Simulation summary

HSE06 run on beta-Ga2O3 (C2/m), aluminum–lithium defect pair (AlGa–LiGa), charge +1, spin 3/2, on the Ga site with 4 O at a mean 1.84 Å and the Ga site with 6 O at a mean 2.00 Å, about C1 symmetry, nucleus: Ga with 4 O at 1.82 to 1.89 Å, 3.64 Å from the atom with the most spin (remark: the ground state is unsure; the sign means little, as η is near 1) finished: ⁶⁹Ga quadrupole coupling constant = 23.8 MHz, asymmetry parameter of the electric-field-gradient (EFG) tensor = 0.99
PBEsol on HSE06 geometries run on GaN, substitutional rhodium on the gallium site (RhGa), charge +1, spin 1/2, about C1 symmetry, nucleus: Ga with 4 N at 1.94 to 1.99 Å, 3.24 Å from the atom with the most spin finished: ⁶⁹Ga quadrupole coupling constant = 11.8 MHz, spin density integrated over the atom's Voronoi cell = 0.006 electrons
HSE06 run on α-Al2O3, gallium–yttrium defect pair (GaAl–YAl), charge -1, spin 1/2, about C1 symmetry, nucleus: Ga with 4 O at 1.88 to 2.23 Å, part of the defect and with the most spin (remark: this charge is never the stable one; the sign means little, as η is near 1) finished: ⁶⁹Ga quadrupole coupling constant = 29.0 MHz, asymmetry parameter of the electric-field-gradient (EFG) tensor = 0.95
PBEsol on HSE06 geometries run on α-quartz SiO2, gallium–potassium defect pair (Ga_Si–K_i), charge +1, spin 1/2, about C1 symmetry, nucleus: Ga with 4 O at 1.75 to 1.93 Å, part of the defect, 1.93 Å from the atom with the most spin (remark: HSE06, which gave the structure, may spread the hole too far) finished: ⁶⁹Ga quadrupole coupling constant = 46.6 MHz, spin density integrated over the atom's Voronoi cell = -0.007 electrons